CdZn₄Te₄Se (Imm2, orthorhombic) by r²SCAN with spin-orbit coupling -> r²SCAN spin-splitting energy ΔE at the VBM 0.000 meV, r2SCAN k-linear spin-splitting coefficient at the VBM 0.02 eV Å, Rashba contribution to the spin texture at the valence band edge (r2SCAN) 0.00 %, r2SCAN spin splitting at the conduction band minimum 0.000 meV, linear spin-splitting coefficient at the conduction band minimum (r2SCAN) 0.04 eV Å
FeSi-type PtAl by r2SCAN meta-GGA -> shear modulus 84 GPa, Young modulus 220 GPa
Zr₄MoC₅ (R-3m, rhombohedral) by r2SCAN meta-GGA -> bulk modulus B_0 252 GPa
Ag₂HgSnTe₂S₂ (C2, monoclinic) by the study of doping limits (r²SCAN+rVV10, against HSE06's band edges) -> n-type Fermi-level limit below E_C -0.09 eV, E_F − E_V at the p-type doping limit 0.20 eV
PbCuAsO₄ (P-1, triclinic) by DD-RSH-CAM with spin-orbit coupling -> theoretical E_g 4.3 eV
Ti₃ON (Imm2, orthorhombic), (011) facet by r2SCAN meta-GGA -> surface energy 2.1 J/m²
LaMn₄Si₂ (Cmmm, orthorhombic), no spin by r2SCAN meta-GGA -> atomic volume 15 Å³/atom
Ga₄Al₂O₉ (P-3c1, trigonal), V_{O} (q = 0) center, O-rich by HSE06 hybrid DFT -> defect formation enthalpy ΔH_f 5.3 eV
LaUO₄ (R-3m, rhombohedral) by r2SCAN meta-GGA -> largest local moment 0.85 Bohr magnetons, magnetisation μ_0M 0.00 T, energy of the lowest non-ferromagnetic order relative to the ferromagnetic state -2 meV per magnetic atom
K₂HgSnTe₄ (I-42m, tetragonal), (211) facet by r2SCAN meta-GGA -> surface energy 0.3 J/m²
YGe₆₄ (P-43m, cubic), Bᵢ center by r2SCAN meta-GGA (remark: with the framework broken) -> interstitial boron binding energy -1.46 eV
Nb₁₅OsB₁₆ (Cmm2, orthorhombic), (111) facet by r2SCAN meta-GGA -> surface energy 3.3 J/m²
SrMg₉Ag₃ (C2/m, monoclinic) by r2SCAN meta-GGA -> theoretical density 3.63 g/cm³, energy above the convex hull of competing phases 19 meV/atom, energy of cohesion 2.12 eV atom⁻¹, N(E_F) 0.46 per eV per atom
ZrTa2N (P4/nmm) by r2SCAN meta-GGA -> shear modulus 81 GPa, Young modulus 216 GPa
CoZr₆Cl₁₅ (Im-3m, cubic) by r²SCAN+rVV10 -> theoretical density 3.58 g/cm³, energy above the convex hull of competing phases -66 meV/atom, energy of cohesion 4.78 eV atom⁻¹
ScNbRu₂ (Fm-3m, cubic) by r2SCAN meta-GGA -> heat of formation -0.6 eV atom⁻¹
CaPt₂Ge₂ (P4/nmm, tetragonal), (201) facet by r2SCAN meta-GGA -> WF 3.9 eV
Cu₂ZnGeTe₃S (Cm, monoclinic), (20-1) facet by r2SCAN meta-GGA -> surface energy 0.4 J/m²
PtZn2Ga (Fm-3m) by r2SCAN meta-GGA -> net magnetization 0.0 Bohr magnetons per atom
ZnGeAsP (I2₁2₁2₁, orthorhombic), (110) facet by r²SCAN+rVV10 (remark: about 0.4 eV less on a face of like energy) -> electron affinity E_ea calculated with a semilocal XC functional 4.04 eV, semilocal ionization energy 5.23 eV
perovskite LaTmO₃ by r2SCAN meta-GGA -> heat of formation -3.9 eV atom⁻¹
Nb3Ni3C (Fd-3m) by r2SCAN meta-GGA -> shear modulus 110 GPa, Young modulus 283 GPa
Sc3SbS (Pnma) by r²SCAN+rVV10 (remark: the magnetic order is undecided) -> largest local moment 0.19 Bohr magnetons, magnetisation μ_0M 0.05 T, magnitude of the spin polarization at the Fermi level 11 %, energy of the lowest non-ferromagnetic order relative to the ferromagnetic state 1 meV per magnetic atom
ScZn₁₁Al (Imm2, orthorhombic), (010) facet by r2SCAN meta-GGA -> WF 4.4 eV